Computed values

When the reaction O-H* + Ru(dmpd)2 → O-Ru(dmpd)* + Hdmpd (Ru(dmpd)2 = bis(2,4-dimethylpentadienyl)ruthenium) on SiOCH, modeled as methylated amorphous SiO2 with 2.8 Si-CH3 and 1.4 OH per nm² (in-plane cell area 1.45 nm², pressure of the gas 10 Pa) is calculated with transition-state theory on r²SCAN+rVV10 (remark: this method missed its lab check on sticking probabilities; one patch of a glass that a learned potential made; the saddle may be that of another motion; the slab may have a lower form), the k_B T² d ln k/dT for the reaction from the adsorbed state at 250 °C is 1.31 eV, the log10 of the forward prefactor in s⁻¹ at 250 °C, with the adsorbed state as the initial state is 13.5, the log10(k/s⁻¹) from the adsorbed state at 250 °C is 1.0, the lg(k_rev/s⁻¹), T = 250 °C is 3.7 and the decadic logarithm of the reaction probability per incident molecule at 250 °C is -9.5.